Simulation summary

At the r²SCAN level, the (1 0 -3) surface plane of SrBON [P2₁/c] shows a surface energy of 0.98 J/m².
At the r²SCAN level, the (4 1 1) surface plane of Sc₁₂Ni₆In [Im-3] (remark: perhaps lowered by a distortion) shows a surface energy of 1.48 J/m².
According to r²SCAN+rVV10, the (1 0 1) surface plane of MgHg₂Te₃ [Cc] has a surface energy of 0.32 J/m².
According to r²SCAN, the (1 1 1) surface plane of Cd₂Sb₂O₇ [Fd-3m] (remark: may be polar) has a surface energy of 1.60 J/m².
At the r²SCAN level, the (100) surface of PtAg7 [Fm-3m] shows a surface energy of 1.13 J/m².
According to r²SCAN, the (110) surface of Ca4Al6O13 [I-43m] has a surface energy of 1.34 J/m².
According to r²SCAN, the (110) surface of NaS2 [I-42d] has a surface energy of 0.32 J/m².
According to r²SCAN+rVV10, the (021) surface of CsHg3Bi [Cmcm] has a surface energy of 0.42 J/m².
According to r²SCAN, the (1 5 1) surface plane of LaAg₄Si₂ [Cmmm] has a surface energy of 1.11 J/m².
According to r²SCAN+rVV10, the (2 1 0) surface plane of Hf₃Si₂ [P4/mbm] has a surface energy of 2.63 J/m².
According to r²SCAN, the (21-30) surface plane of Cs₂PdC₂ [P-3m1] has a surface energy of 0.30 J/m².
According to r²SCAN, the (112) surface of LaCuAl6 [P4/mmm] has a surface energy of 1.04 J/m².
At the r²SCAN level, the (11-20) surface plane of Ba₃NiO₄ [R3c] shows a surface energy of 0.76 J/m².
According to r²SCAN, the (3 1 1) surface plane of SrNb₂O₆ [Pbcn] has a surface energy of 0.89 J/m².
According to r²SCAN, the (101) surface of orthorhombic NaTaO3 [Pnma] has a surface energy of 1.10 J/m².
At the r²SCAN level, the (221) surface of Tm2MgGe2 [P4/mbm] shows a surface energy of 1.37 J/m².
According to r²SCAN+rVV10, the (011) surface of Ag2HgGeS4 [Pc] has a surface energy of 0.36 J/m².
At the r²SCAN+rVV10 level, the (1 3 0) surface plane of TbNiIn₂ [Cmcm] (without spin polarization) shows a surface energy of 1.31 J/m².
According to r²SCAN, the (0 0 1) surface plane of Fe₃Ni₂ [P4/mmm] has a surface energy of 2.50 J/m².
At the r²SCAN level, the (0 1 0) surface plane of HfSi [Cmcm] shows a surface energy of 1.83 J/m².
According to r²SCAN, the (01-18) surface plane of Sc₃MgNi₄ [R-3m] (without spin polarization) has a surface energy of 1.45 J/m².
At the r²SCAN level, the (0 1 1) surface plane of Gd₂Co₂Zn [Immm] shows a surface energy of 1.16 J/m².
According to r²SCAN, the (1 1 2) surface plane of ZnInAlSe₄ [I-4] has a surface energy of 0.59 J/m².
According to r²SCAN, the (11-26) surface plane of Hf₂ZrCo₉ [R-3m] has a surface energy of 2.39 J/m².
According to r²SCAN+rVV10, the (101) surface of AgCdGaTe3 [Cc] has a surface energy of 0.40 J/m².
According to r²SCAN+D4, the (0001) surface of BiGeTe3 [P-31m] has a surface energy of 0.11 J/m².
At the r²SCAN level, the (11-22) surface plane of Ta₃Cr₈Al [P3m1] (without spin polarization) shows a surface energy of 3.30 J/m².
At the r²SCAN level, the (1 1 -1) surface plane of Na₂Pd₂Sb [C2/c] shows a surface energy of 0.64 J/m².
At the r²SCAN+rVV10 level, the (1 0 0) surface plane of YPd₅Al₂ [I4/mmm] shows a surface energy of 1.90 J/m².
At the r²SCAN level, the (10-12) surface plane of RaAl₂O₄ [P6₃22] shows a surface energy of 1.54 J/m².
According to r²SCAN, the (2 2 1) surface plane of AuCu3-type YbSn₃ has a surface energy of 0.59 J/m².
At the r²SCAN level, the (1 1 -1) surface plane of Mg₃CdO₄ [Cm] shows a surface energy of 1.25 J/m².